Simulation summary

Calculations on the CdSe/CdSTe (Te fraction 0.375) interface grown on CdSe(001) with HSE06 + spin-orbit coupling yield an Ec(second layer) - Ec(first layer) of 0.213 eV, an Ev(first layer) - Ev(second layer) of -0.303 eV, a calculated bandgap of the first layer of 1.39 eV and a calculated bandgap of the second layer of 1.30 eV.
Calculations on the CdSe/Zn₀.₁₈₇₅Cd₀.₃₇₅Mg₀.₄₃₇₅Se interface grown on Zn₀.₁₂₅Cd₀.₈₇₅Se(001) with HSE06 + spin-orbit coupling yield an Ec(second layer) - Ec(first layer) of 0.606 eV, an Ev(first layer) - Ev(second layer) of 0.281 eV, a calculated bandgap of the first layer of 1.37 eV and a calculated bandgap of the second layer of 2.26 eV.